diamond-cubic Ge, Re on a lattice site (Re$_{\mathrm{Ge}}$), total spin moment of 1 μB in the 0 charge state and 0 μB in the -1 charge state | DD-r2SCAN (remark: such values missed their lab check) | relaxation energy (charge 0, from the geometry of charge -1) 0.05 eV | Huang Rhys factor (charge 0, from the geometry of charge -1) 2.2 | effective phonon energy (charge 0, along the 0/-1 configuration coordinate) 20 meV | relaxation energy (charge -1, from the geometry of charge 0) 0.05 eV | Huang Rhys factor (charge -1, from the geometry of charge 0) 2.3 | effective phonon energy (charge -1, along the 0/-1 configuration coordinate) 21 meV
beta-Si$_{3}$N$_{4}$, P replacing N (P$_{\mathrm{N}}$), on N bonded to 3 Si at 1.73 Å on average, magnetization 1 μB per cell at charge +1 and 0 μB per cell at charge 0, not the lowest-energy form at charge 0 | DFT (r2SCAN) (remark: one charge is never the lowest (negative U); such values missed their lab check) | relaxation energy (charge +1, from the geometry of charge 0) 0.71 eV | Huang Rhys factor (charge +1, from the geometry of charge 0) 9.6 | effective phonon energy (charge +1, along the +1/0 configuration coordinate) 63 meV | relaxation energy (charge 0, from the geometry of charge +1) 0.77 eV | Huang Rhys factor (charge 0, from the geometry of charge +1) 10 | effective phonon energy (charge 0, along the +1/0 configuration coordinate) 66 meV
monoclinic HfO$_{2}$ (space group P2$_{1}$/c), Co interstitial (Co$_{\mathrm{i}}$), total spin moment of 1 μB in the +2 charge state and 2 μB in the +1 charge state | DD-r2SCAN (remark: a lower electronic state was found; such values missed their lab check) | relaxation energy (charge +2, from the geometry of charge +1) 1.31 eV | Huang Rhys factor (charge +2, from the geometry of charge +1) 26 | effective phonon energy (charge +2, along the +2/+1 configuration coordinate) 46 meV | relaxation energy (charge +1, from the geometry of charge +2) 1.34 eV | Huang Rhys factor (charge +1, from the geometry of charge +2) 29 | effective phonon energy (charge +1, along the +2/+1 configuration coordinate) 42 meV
InGaZnO$_{4}$ (space group P2/m), Si-vacancy pair (Si$_{\mathrm{Ga}}$–V$_{\mathrm{O}}$), no cation disorder, O site with first shell of 1 Ga + 3 In at mean distance 2.15 Å, net spin moment 0 μB in charge state +3 and 1 μB in charge state +2 | HISS (remark: one charge is never the lowest (negative U); the pair isn't bound at some charges; from an extrapolated curve; such values missed their lab check) | relaxation energy (charge +2, from the geometry of charge +3) 0.96 eV | Huang Rhys factor (charge +2, from the geometry of charge +3) 41
zincblende Si$_{0.5}$Ge$_{0.5}$, Tc replacing Si (Tc$_{\mathrm{Si}}$), ordered compound, not a random alloy, M$_{tot}$(q = 0) = 1 μB, M$_{tot}$(q = -1) = 0 μB | DFT (r2SCAN) (remark: such values missed their lab check) | relaxation energy (charge 0, from the geometry of charge -1) 0.05 eV | Huang Rhys factor (charge 0, from the geometry of charge -1) 1.9 | effective phonon energy (charge 0, along the 0/-1 configuration coordinate) 25 meV | relaxation energy (charge -1, from the geometry of charge 0) 0.05 eV | Huang Rhys factor (charge -1, from the geometry of charge 0) 1.9 | effective phonon energy (charge -1, along the 0/-1 configuration coordinate) 26 meV
cubic BAs (space group F-43m), vacancy of B, net spin 1 μB at charge -2 and 0 μB at charge -3 | DFT (r2SCAN) (remark: such values missed their lab check) | relaxation energy (charge -2, from the geometry of charge -3) 0.09 eV | Huang Rhys factor (charge -2, from the geometry of charge -3) 3.7 | effective phonon energy (charge -2, along the -2/-3 configuration coordinate) 23 meV | relaxation energy (charge -3, from the geometry of charge -2) 0.09 eV | Huang Rhys factor (charge -3, from the geometry of charge -2) 3.9 | effective phonon energy (charge -3, along the -2/-3 configuration coordinate) 23 meV
molybdenite (MoS$_{2}$) (space group P6$_{3}$/mmc), Mo vacancy (V$_{\mathrm{Mo}}$), total spin moment of 0 μB in the 0 charge state and 1 μB in the -1 charge state | DFT (r2SCAN) (remark: the spin is unsure; may be a broken-symmetry spin state; such values missed their lab check) | relaxation energy (charge 0, from the geometry of charge -1) 0.01 eV | Huang Rhys factor (charge 0, from the geometry of charge -1) 0.44 | effective phonon energy (charge 0, along the 0/-1 configuration coordinate) 24 meV | relaxation energy (charge -1, from the geometry of charge 0) 0.01 eV | Huang Rhys factor (charge -1, from the geometry of charge 0) 0.44 | effective phonon energy (charge -1, along the 0/-1 configuration coordinate) 25 meV
4H-SiC, P-H pair (P$_{\mathrm{Si}}$–H$_{\mathrm{i}}$), at the k site of the Si sublattice, magnetization 0 μB (charge state +2) and 1 μB (charge state +1), metastable geometry in charge state +1 | HISS (remark: one charge is never the lowest (negative U); it has rearranged away from the named sites; the pair isn't bound at some charges; such values missed their lab check) | relaxation energy (charge +2, from the geometry of charge +1) 0.85 eV
3C-GaP, Ru replacing Ga (Ru$_{\mathrm{Ga}}$), total spin moment of 0 μB in the +1 charge state and 1 μB in the 0 charge state | DD-r2SCAN (remark: such values missed their lab check) | relaxation energy (charge +1, from the geometry of charge 0) 0.19 eV | Huang Rhys factor (charge +1, from the geometry of charge 0) 9.5 | effective phonon energy (charge +1, along the +1/0 configuration coordinate) 19 meV | relaxation energy (charge 0, from the geometry of charge +1) 0.20 eV | Huang Rhys factor (charge 0, from the geometry of charge +1) 9.6 | effective phonon energy (charge 0, along the +1/0 configuration coordinate) 20 meV
hexagonal GaN, Pt interstitial (Pt$_{\mathrm{i}}$), total spin moment of 0 μB in the +4 charge state and 1 μB in the +3 charge state | hybrid DFT (HSE06) (remark: one charge is never the lowest (negative U); such values missed their lab check) | relaxation energy (charge +4, from the geometry of charge +3) 0.93 eV | Huang Rhys factor (charge +4, from the geometry of charge +3) 23 | effective phonon energy (charge +4, along the +4/+3 configuration coordinate) 37 meV | relaxation energy (charge +3, from the geometry of charge +4) 0.97 eV | Huang Rhys factor (charge +3, from the geometry of charge +4) 25 | effective phonon energy (charge +3, along the +4/+3 configuration coordinate) 35 meV
low quartz (SiO$_{2}$), Os replacing Si (Os$_{\mathrm{Si}}$), net magnetization 2 μB (q = 0), 3 μB (q = -1), metastable geometry for q = 0 | DFT (r2SCAN) (remark: such values missed their lab check) | relaxation energy (charge 0, from the geometry of charge -1) 1.31 eV | Huang Rhys factor (charge 0, from the geometry of charge -1) 42 | effective phonon energy (charge 0, along the 0/-1 configuration coordinate) 25 meV | relaxation energy (charge -1, from the geometry of charge 0) 1.45 eV | Huang Rhys factor (charge -1, from the geometry of charge 0) 40 | effective phonon energy (charge -1, along the 0/-1 configuration coordinate) 30 meV
hafnon (HfSiO$_{4}$), P replacing Si (P$_{\mathrm{Si}}$), total spin moment of 0 μB in the +1 charge state and 1 μB in the 0 charge state | HISS (remark: one charge is never the lowest (negative U); such values missed their lab check) | relaxation energy (charge +1, from the geometry of charge 0) 3.39 eV | Huang Rhys factor (charge +1, from the geometry of charge 0) 69 | effective phonon energy (charge +1, along the +1/0 configuration coordinate) 47 meV | effective phonon energy (charge 0, along the +1/0 configuration coordinate) 48 meV | emission width at 0 K (hole capture at charge 0) 0.90 eV
baddeleyite (ZrO$_{2}$), Rh replacing Zr (Rh$_{\mathrm{Zr}}$), total spin moment of 2 μB in the +1 charge state and 1 μB in the 0 charge state | DD-r2SCAN (remark: such values missed their lab check) | relaxation energy (charge +1, from the geometry of charge 0) 0.78 eV | Huang Rhys factor (charge +1, from the geometry of charge 0) 18 | effective phonon energy (charge +1, along the +1/0 configuration coordinate) 36 meV | relaxation energy (charge 0, from the geometry of charge +1) 0.91 eV | Huang Rhys factor (charge 0, from the geometry of charge +1) 21 | effective phonon energy (charge 0, along the +1/0 configuration coordinate) 36 meV
diamond (C), Ni on a lattice site (Ni$_{\mathrm{C}}$), total spin moment of 3 μB in the -1 charge state and 2 μB in the -2 charge state | hybrid DFT (HSE06) (remark: such values missed their lab check) | relaxation energy (charge -1, from the geometry of charge -2) 0.21 eV | Huang Rhys factor (charge -1, from the geometry of charge -2) 4.6 | effective phonon energy (charge -1, along the -1/-2 configuration coordinate) 44 meV | relaxation energy (charge -2, from the geometry of charge -1) 0.19 eV | Huang Rhys factor (charge -2, from the geometry of charge -1) 4.3 | effective phonon energy (charge -2, along the -1/-2 configuration coordinate) 43 meV
Si-I, Se-O pair (Se$_{\mathrm{Si}}$–O$_{\mathrm{i}}$), total spin moment of 0 μB in the +2 charge state and 1 μB in the +1 charge state | DFT (r2SCAN) (remark: such values missed their lab check) | relaxation energy (charge +2, from the geometry of charge +1) 0.04 eV | Huang Rhys factor (charge +2, from the geometry of charge +1) 1.5 | effective phonon energy (charge +2, along the +2/+1 configuration coordinate) 27 meV | relaxation energy (charge +1, from the geometry of charge +2) 0.04 eV | Huang Rhys factor (charge +1, from the geometry of charge +2) 1.5 | effective phonon energy (charge +1, along the +2/+1 configuration coordinate) 26 meV
α-Al$_{2}$O$_{3}$ (space group R$\bar{3}$c), Rh interstitial (Rh$_{\mathrm{i}}$), net magnetization 0 μB (q = +3), 1 μB (q = +2), metastable geometry for q = +2 | DFT (r2SCAN) (remark: such values missed their lab check) | relaxation energy (charge +3, from the geometry of charge +2) 1.47 eV | Huang Rhys factor (charge +3, from the geometry of charge +2) 19 | effective phonon energy (charge +3, along the +3/+2 configuration coordinate) 68 meV | relaxation energy (charge +2, from the geometry of charge +3) 1.53 eV | Huang Rhys factor (charge +2, from the geometry of charge +3) 21 | effective phonon energy (charge +2, along the +3/+2 configuration coordinate) 65 meV
wurtzite AlN (space group P63mc), Y on Al's site next to a vacancy of Al, net spin 3 μB at charge 0 and 2 μB at charge -1 | HISS (remark: the spin is unsure; such values missed their lab check) | relaxation energy (charge 0, from the geometry of charge -1) 0.72 eV | Huang Rhys factor (charge 0, from the geometry of charge -1) 11 | effective phonon energy (charge 0, along the 0/-1 configuration coordinate) 55 meV | relaxation energy (charge -1, from the geometry of charge 0) 0.71 eV | Huang Rhys factor (charge -1, from the geometry of charge 0) 11 | effective phonon energy (charge -1, along the 0/-1 configuration coordinate) 57 meV
HfZrO4 (space group Pc), vacancy of Zr, net spin 0 μB at charge -2 and 1 μB at charge -3, in a metastable form at charge -2 | HISS (remark: a lower electronic state was found; one charge is never the lowest (negative U); such values missed their lab check) | relaxation energy (charge -2, from the geometry of charge -3) 3.15 eV